Computed values

Within hybrid DFT (HSE06), MgHgSe2 (space group #156) is found to have a calculated E_gap of 1.1 eV.
Within GW (G₀W₀@r²SCAN), BaTa2O6 (space group P-31m) is found to have a calculated E_gap of 6.7 eV. In the lab, BaTa2O6 (orthorhombic) shows a band gap of 4.1 eV.
Ba3As2S8 (space group #164) was studied in hybrid DFT (HSE06), where its calculated E_gap equals 2.2 eV.
Within hybrid DFT (HSE06), Al(SH)S (space group #36) is found to have a calculated E_gap of 2.8 eV.
Within DFT (r2SCAN), BaAu2In2 (space group #139) is found to have a calculated E_gap of 0.0 eV.
Within DFT (r2SCAN), PdSi (space group #129) is found to have a calculated E_gap of 0.0 eV. When PdSi (B31, Pnma) is measured, the band gap is 0 eV (a metal, no gap).
Within GW (G₀W₀@r²SCAN), BaSrFe4O8 (space group #162) is found to have a calculated E_gap of 4.2 eV.
BNH2Br2 (space group #36) was studied in hybrid DFT (HSE06), where its calculated E_gap equals 6.1 eV.
Within hybrid DFT (HSE06), Sr3Mn2RuO9 (space group #164) is found to have a calculated E_gap of 0.0 eV.
ZnPdF6 (space group #148) was studied in GW (G₀W₀@r²SCAN), where its calculated E_gap equals 4.6 eV.
Sn2OF5 (space group #12) was studied in hybrid DFT (HSE06), where its calculated E_gap equals 3.3 eV.
Within r²SCAN+rVV10, C19H20Ru (space group #2) is found to have a calculated E_gap of 2.4 eV.
Within hybrid DFT (HSE06), C28H32N2O4S4 (space group #2) is found to have a calculated E_gap of 4.5 eV.
Within hybrid DFT (HSE06), RbPbTaS4 (space group #11) is found to have a calculated E_gap of 3.3 eV.
Within hybrid DFT (HSE06), CuCoF6 (space group #2) is found to have a calculated E_gap of 3.2 eV.
Within hybrid DFT (HSE06), NiPtO4 (space group #109) is found to have a calculated E_gap of 0.0 eV.
SrGa2Sb2 (space group #166) was studied in hybrid DFT (HSE06), where its calculated E_gap equals 0.0 eV.
Within DFT (r2SCAN), Zr6Fe2Ir (space group #71) is found to have a calculated E_gap of 0.0 eV.
Within hybrid DFT (HSE06), TlMnRuO6 (space group #149) is found to have a calculated E_gap of 2.0 eV.
NaBaAlS3 (space group Pnma) was studied in hybrid DFT (HSE06), where its calculated E_gap equals 3.6 eV.
C16H19BrFeO3 (space group #4) was studied in hybrid DFT (HSE06), where its calculated E_gap equals 5.0 eV.
Within hybrid DFT (HSE06), NaLiSiAs2 (space group #12) is found to have a calculated E_gap of 0.6 eV.
C16H13NO7Zn (space group #2) was studied in r²SCAN+rVV10, where its calculated E_gap equals 2.9 eV.
Within hybrid DFT (HSE06), Bi2CuSnS5 (space group #36) is found to have a calculated E_gap of 0.0 eV.